Simulation summary

We ran CCSD(T)//ωB97X-D3(BJ) on dissociative ionization of gaseous SeH(NH₂) by electron impact to give SeH + NH₂⁺ + 2 e⁻ (remark: not checked against measurements) and found that its thermochemical reaction threshold ΔE(0 K) is 13.45 eV.
When manganese on the carbon site in zinc-blende SiC is calculated with r²SCAN, the nearest-neighbour distance dNN of Mn (neighbour: C), charge +2 is 2.07 angstrom, the off-centre displacement of the Mn atom at charge +2 is 1.48 angstrom, the nearest-neighbour distance dNN of Mn (neighbour: Si), charge +1 is 2.13 angstrom, the off-centre displacement of the Mn atom at charge +1 is 1.08 angstrom, the nearest-neighbour distance dNN of Mn (neighbour: Si), charge 0 is 2.10 angstrom and the off-centre displacement of the Mn atom at charge 0 is 1.15 angstrom.
We ran HSE06//r²SCAN+rVV10 on a structurally rearranged OH-functionalized amorphous InGaZnO₄ surface following OH-to-F ligand exchange at 1.7 nm⁻² (1.16 nm² cell) (remark: one patch of a glass that a learned potential made) and found that its vacuum-referenced VBM of the slab's upper half is -7.96 eV and its conduction band edge of the slab's upper half on the absolute (vacuum) scale is -4.46 eV.
When a surface Si atom (bonded to 2 Si and 2 Ti, and to O of the adsorbate; 0.1 Å below the adsorbate-free surface's top heavy atom) beside reacted O2 (split into 2 × O (on Si and Ti)) on TiSi₂(001) (Strukturbericht C54, clean surface) (coverage 0.64 per nm²) is calculated with RPBE ΔSCF on r²SCAN+rVV10 geometries (remark: its lab check passed, but had no case like this; the thin slab distorts; the surface is metastable, as it has a lower form; other products may be lower), the binding energy Eb of the silicon 2p3/2 level with respect to the Fermi energy after calibration to one experimental line is 99.84 eV and the ΔBE(Si 2p3/2) vs. the substrate peak is 0.76 eV.
We ran r²SCAN+rVV10 on B/Y co-doped rocksalt AlN with 12.5% B and 12.5% Y on the cation sites (stress-free, one quasi-random Al36B6Y6N48 cell) and found that its effective coordination number of nitrogen is 3.5 and its average first-shell bond length of N is 1.843 angstrom.
We ran CCSD(T)//ωB97X-D3(BJ) on the gas-phase dissociative ionization e⁻ + AlMe(OH)2 → Al(OH)2⁺ + CH3 + 2 e⁻ (remark: not checked against measurements; a structure keeps a stray imaginary mode) and found that its thermochemical reaction threshold ΔE(0 K) is 10.84 eV.
When Zn(C₂H₅)₂ adsorbed on the Mo(110) surface is calculated with rev-vdW-DF2 (remark: this method missed its lab check on binding energies; some starts fell apart, so it may be short-lived), the G_ads (harmonic), 10 Pa, 200 °C is -0.46 eV, the G_ads (harmonic), 10 Pa, 300 °C is -0.20 eV and the G_ads (harmonic), 10 Pa, 400 °C is 0.05 eV.
When the etch step (*Si)CF3 + HF(g) → *SiF + CHF3(g) (HF breaking the last C-Si back bond; once the site has reacted with 2 F2; C in place of the reacting Si atom) on Si(100)-2×1 with the dangling bond of every dimer atom saturated by one F (1.18 nm² cell) is calculated with transition-state theory on HSE06-D3(BJ)//r²SCAN+rVV10 (remark: r2SCAN+rVV10 missed its lab check on barriers), the log base 10 of the number of barrier crossings per second per open site from the gas at 25 °C and 1 Torr is -26.1, the log base 10 of the number of barrier crossings per second per open site from the gas at 250 °C and 1 Torr is -13.5, the log base 10 of the number of barrier crossings per second per open site from the gas at 600 °C and 1 Torr is -6.6, the log₁₀ of the surface reaction rate constant k (s⁻¹) from the adsorbed state at 25 °C is -20.3 and the log₁₀ of the surface reaction rate constant k (s⁻¹) from the adsorbed state at 250 °C is -6.1.
We ran rev-vdW-DF2 with HSE06 band edges on B on N's site in YAl3N4 [Cm] (an ordered alloy, on the 2a site with 2 Al + 2 Y neighbours at a mean 1.99 Å, with the pure elements as reservoirs) (remark: not checked against measurements) and found that its midgap formation energy is 3.45 eV and its defect charge state q (EF at midgap) is 2 e.
When the reaction O-H* + Mo(PhEt)2 → O-Mo(PhEt)(PhEt·H)* (Mo(PhEt)2 = bis(ethylbenzene)molybdenum) on methyl-functionalized amorphous SiO₂ (model of SiOCH) with 2.8 Si-CH₃/nm² and 1.4 OH/nm² (1.45 nm² cell) is calculated with HSE06-D3(BJ)//r²SCAN+rVV10 (remark: not checked against measurements; one patch of a glass that a learned potential made; the slab may have a lower form), the ΔEr for forming the adsorbed products from the non-interacting reactants is -0.50 eV.
When thermal ALD of Ru on Ru(0001) from RuCl4, then Si2H6 (doses: 10 Pa for 2 s then 100 Pa for 10 s, with 5 s purges) is calculated with a mean-field microkinetic model on optB88-vdW//rev-vdW-DF2 (worse than guessing on published processes) (remark: this model missed its lab check; some by-products' volatility is assumed; self-limited growth, with solid Ru2Si3 favoured), the net number of Ru atoms deposited per unit area per cycle at 100 °C is 7.0 atoms/nm².
We ran r²SCAN on a stack of orthorhombic HfO2(100) on amorphous Al2O3 (interface 2) (remark: one small model of the interface; the same calculation in HSE06 missed its lab check) and found that its valence band offset (VBM of orthorhombic HfO2 less that of amorphous Al2O3) is -0.54 eV and its conduction band offset (CBM of amorphous Al2O3 less that of orthorhombic HfO2) is 0.03 eV.
We ran HSE06 on r²SCAN geometries on cubic SiC (3C, F-43m) with 3.7% of the carbon atoms replaced by nitrogen (1.8×10²¹ cm⁻³) (periodic array of neutral dopants, at the undoped r2SCAN lattice, no spin-orbit coupling) (remark: not checked against measurements) and found that its band velocity at EF normalised to the undoped value after correction for band folding by the dopant array is 1.01, its spectral weight of the unfolded band at the Fermi surface is 95 %, its fraction of the band's weight on nitrogen at the Fermi surface is 2.8 % and its percentage contribution of the replaced atom to the undoped band at the Fermi level is 1.2 %.
When Al(Me-amd) adsorbed on Al/Ni-terminated NiAl(110) (Me-amd: N,N'-dimethylacetamidinate) is calculated with rev-vdW-DF2, the shortest Al–Ni bond length between adsorbate and surface is 2.39 angstrom, the nearest-neighbour distance from adsorbate Al to surface Al is 2.85 angstrom, the max. Al-N bond length (adsorbate) is 1.94 angstrom, the max. C-N bond length (adsorbate) is 1.45 angstrom, the Al–C bond length in the adsorbate is 2.36 angstrom and the carbon–carbon bond length in the adsorbate is 1.49 angstrom.
When AlMe3 adsorbed on AlN(0001), with OH on three in four of the top Al atoms and H2O on the rest (coverage 1.00 per nm², intact) is calculated with ωB97M-V//r²SCAN+rVV10 (remark: not checked against measurements; the slab has an unscreened polarization field; the surface is metastable, as it has a lower form), the adsorption energy with respect to half a free trimethylaluminium dimer is -0.82 eV.
When gaseous TiCl3 is calculated with ωB97M-V//ωB97X-D3(BJ), the ground-state spin multiplicity is 2.
When the second transition state in the aqueous cleavage of the Si-O bond of Si(OH)2-O in the ring Si(OH)2O(SiH2O)2 (a cluster model of strained SiO2) by H3PO4 (3 further explicit waters, etchant at 1 mol/L, associative path; at this point: H transfer) is calculated with B3LYP-D4/C-PCM, the Si–O distance to the leaving group is 1.727 angstrom and the imaginary frequency magnitude is 465 cm^-1.
We ran transition-state theory on r²SCAN+rVV10 on the reaction O-H* + MoCl5 → O-MoCl4* + HCl on OH-terminated amorphous TiO₂ (4.1 OH nm⁻²) (1.46 nm² cell, gas at 10 Pa) (remark: this method missed its lab check on sticking probabilities; includes a surface proton's move; one patch of a glass that a learned potential made; with estimated vibrations) and found that its log10 of the net turnover frequency in s⁻¹ at 150 °C, neglecting competing reactions is 4.2, its log10 of the net turnover frequency in s⁻¹ at 250 °C, neglecting competing reactions is 4.1, its log10 of the net turnover frequency in s⁻¹ at 350 °C, neglecting competing reactions is 4.1 and its log10 of the net turnover frequency in s⁻¹ at 450 °C, neglecting competing reactions is 3.9.
When migration of the C_O–V_O pair in wurtzite BeO [P6₃mc] (path: the lowest for long-range travel within one plane, charge 0) is calculated with GGA-PBEsol (remark: a rival form or path lies close; not checked against measurements), the lowest principal component of the activation elastic dipole tensor, transition state minus the orientation average of the ground state (positive if the crystal expands) is -5.4 eV, the intermediate principal component of the activation elastic dipole, saddle point minus orientation-averaged ground state (positive if it expands the crystal) is 8.3 eV and the max. principal value of the migration dipole tensor, transition state minus orientational average of the ground state (> 0 for expansion) is 13.0 eV.
We ran HSE06 (relaxed in HSE06) on a single O₂ molecule in an interstitial position in amorphous 1:2 In-Ga oxide (at a site beside a void where it rests at charge 0 as a triplet O2 molecule, with O bonded to no metal, and O bonded to no metal) (remark: a learned potential made the glass; not checked against measurements, and a related check on crystals missed; one site in one model; includes a lasting rearrangement of the glass) and found that its effective electron–electron correlation energy U is 0.23 eV.
We ran HSE on Zn/Ti co-substituted wurtzite AlN with cation-site fractions of 8.33% Zn and 8.33% Ti (stress-free, one quasi-random Al40Zn4Ti4N48 cell) (remark: not checked against measurements) and found that its a is 3.140 angstrom and its unit-cell dimension along the c axis is 4.984 angstrom.
When a Zn atom (bonded to 4 O; 3.78 Å from the defect) at an O vacancy (charge 0; the missing O was bonded to 1 In, 1 Ga and 2 Zn; nearest metals Ga at 1.7 Å, Zn at 1.7 Å, In at 1.8 Å, Zn at 2.3 Å and In at 3.4 Å) in a-InGaZnO (In:Ga:Zn = 1:1:2) is calculated with HSE06 on r²SCAN geometries (remark: such values missed their lab check; a learned potential made the glass), the ⁶⁷Zn C_Q is 34.8 MHz.
When Pca2₁ HfO₂ with 3.12% Ba on cation sites, compensated by vacancies on 1.56% of O sites ((111) film at -1% biaxial strain, one quasi-random Hf31BaO63 cell, uniform polarization reversal with oxygen crossing the cation planes, through Pbcm) is calculated with GGA-PBEsol (remark: the same calculation in r2SCAN+rVV10 missed its lab check; real films switch at far lower fields), the intrinsic coercive field from the maximum slope of the switching path, forward is 19.2 MV/cm and the backward-switching intrinsic Ec, from the steepest gradient of the energy–polarization path is 21.4 MV/cm.
When an O atom (in ClMoO2; bonded to Mo) of the adsorbed product of the step O-H* + MoO2Cl2 → O-MoO2Cl* + HCl on amorphous HfO₂ with a surface OH density of 6.7 nm⁻² (coverage 0.84 per nm²) is calculated with PBEsol ΔSCF on r²SCAN+rVV10 geometries (remark: not checked against measurements; one small patch, and a learned potential made the glass; the product may have lower forms), the O 1s XPS chemical shift referenced to the O atom bonded to Mo in the free MoO₂Cl₂ molecule is -3.08 eV.
We ran RPBE//r²SCAN+rVV10 on the reaction I(g) → I(surface) on initially bare Cu(110), after adsorbing 2.8 I per nm² (0.72 nm² cell) (remark: r2SCAN+rVV10 missed its lab check) and found that its ΔEr averaged over coverage from 0 to this value is -2.43 eV.
When Pca2₁ HfO₂ with 6.25% Sc on cation sites, compensated by vacancies on 1.56% of O sites ((001) film at +1% biaxial strain, one quasi-random Hf30Sc2O63 cell, single domain, axis 1 the long one and 3 along the polarization as counted from fluorite) is calculated with GGA-PBEsol (remark: not checked against measurements), the effective piezoelectric coefficient d33,f of a clamped film along the film normal is -4.05 pm/V.
We ran r²SCAN on a Ga atom (bonded to 4 O; 3.40 Å from the defect) at interstitial H (charge +1; as a hydroxyl; nearest metals Zn at 2.5 Å, Zn at 2.6 Å, In at 2.6 Å, In at 2.6 Å and In at 2.8 Å) in a-InGaZnO (In:Ga:Zn = 5:1:6) (remark: not checked against measurements; a learned potential made the glass; without the cell's charged background, about 0.2 eV higher per unit of positive charge; with the core hole its sign may differ) and found that its initial-state Ga 1s binding energy relative to the average for gallium in the defect-free film is 0.20 eV and its initial-state ΔBE(Ga 1s) vs. the same atom without the defect is 0.00 eV.
We ran ωB97M-V//ωB97X-D3(BJ) on the gas-phase dissociation SnCl3(OCH2CF3)⁺ → SnCl2(OCH2CF3)⁺ (rearranged) + Cl (remark: not checked against measurements) and found that its ΔE_diss(0 K) is 1.24 eV.
When a Ga atom (bonded to 5 O at 1.86 to 2.03 Å) in a-InGaZnO (In:Ga:Zn = 2:1:1) (defect-free, quenched sample 4) is calculated with HSE06 on r²SCAN geometries (remark: such values missed their lab check; a learned potential made the glass), the ⁷¹Ga C_Q is -6.7 MHz.
We ran r²SCAN on a Zn atom (bonded to 5 O; 2.69 Å from the defect) at an O vacancy (charge 0; the missing O was bonded to 3 In and 1 Zn; nearest metals In at 1.9 Å, In at 2.0 Å, In at 2.4 Å, Zn at 2.7 Å and Ga at 3.6 Å) in a-InGaZnO (In:Ga:Zn = 4:1:1) (remark: such values missed their lab check; a learned potential made the glass; it may ionize in a larger cell) and found that its ⁶⁷Zn C_Q is -24.6 MHz and its quadrupolar asymmetry parameter ηQ is 0.79.
We ran HSE06-D3(BJ)//r²SCAN+rVV10 on the etch step F2(g) → F (on 1 Al) + F (on 1 O) (F2 breaking its F-F bond) on bare α-Al2O3(0001) (1.37 nm² cell) and found that its calculated HOMO–LUMO gap of the thin slab before the step, including surface states is 6.16 eV, its highest occupied level of the slab relative to the vacuum level before reaction is -7.43 eV, its energy of the lowest unoccupied state of the initial slab, referenced to vacuum is -1.28 eV and its calculated band gap of the thin slab with adsorbed products, including surface states is 4.72 eV.
When P at the coincidence boundary between Ru (0001) and WC-prototype TaN (0001) terminated by Ta (one solute atom per 1.01 nm², matched at 16:13 surface cells, rotated by 13.9°, TaN strained by 2.2% and 2.2%) is calculated with RPBE (remark: not checked against measurements; an idealized interface, with no sites tried inside the TaN), the solute segregation energy to the lowest-energy site from a substitutional site in bulk Ru (negative if bound) is -1.40 eV.